formula & symmetry & functional & distance to the next valence band of its spin [eV] \\
\hline
NiKAsO₄ & R-3 & r2SCAN+U & 0.00 \\
ULiNaS₃ & P2₁/m & r2SCAN meta-GGA & 0.03 \\
TiAgF₆ & P-1 & r2SCAN meta-GGA & 0.22 \\
Fe₂BaSe₃ & Pm & r2SCAN+rVV10 & 0.10 \\